Computed values

Crystal & Symmetry & Case & Theory & Remark & Result \\
\hline
hexagonal Sc3C2Sb & No. 194 & W substitutional on Sc (3-fold site), site fraction 1/18 & PBEsol & doubtful: the cells may differ in a second way, such as a distortion that only some of them made, so their differences needn't come from the stated change & electronic density of states near the Fermi level (within about 0.4 eV) 0.343 states/eV per atom \\
trigonal nickel monoaluminide & No. 164 & In substitutional on Al (next to 9 Al and 3 Ni), site fraction 1/27 & PBEsol & - & ΔE_sub 1.38 eV \\
Pd3Al & I4/mcm & (101) surface, 4.4 Å film & HSE06 & doubtful: it includes the strain energy of another functional's geometry & surface energy 1.43 J/m2 \\
CaIr2RhAl4 & R-3m & (10-10) surface, 3.6 Å film & HSE06 & doubtful: it includes the strain energy of another functional's geometry & surface energy 1.85 J/m2 \\
GdVO4 & I41/a & (001) surface, 11.3 Å film & BEEF-vdW & doubtful: it includes the strain energy of another functional's geometry & surface energy 0.64 J/m2 \\
tetragonal TiVSn & No. 139 & (001)-oriented surface, 21.4 Å thick layer & PBEsol & - & electronic density of states near the Fermi level (within about 0.2 eV) 0.697 states/eV per atom \\
Co2Ni & - & (001) thin film, roughly 10 Å in thickness, corresponding to a {100} face of the cubic parent & HSE06 & - & WF 4.42 eV \\
orthorhombic Sr2MgRh4Ge3 & No. 21 & Bi substitutional on Ge (4-fold site), site fraction 1/9 & LDA & - & electronic density of states near the Fermi level (within about 0.4 eV) 0.457 states/eV per atom \\
tetragonal CaMg14Zr & No. 123 & - & r²SCAN-L & - & electronic density of states near the Fermi level (within about 0.4 eV) 0.578 states/eV per atom \\
tetragonal Mg2ZnGa9 & No. 123 & Cd substitutional on Ga (site 3 of 4), site fraction 1/18 & PBEsol & - & ΔE_sub 0.20 eV \\
Cr3Al4 & I4/mmm & (100) surface, 6.0 Å film & PBEsol & doubtful: the cells may be in different spin or electronic states, so their differences needn't come from the stated change & WF 4.07 eV \\
Nb4V2Mo3 & P-3m1 & (10-10) surface, 7.8 Å film & LDA & doubtful: it includes the strain energy of another functional's geometry & surface energy 3.17 J/m2 \\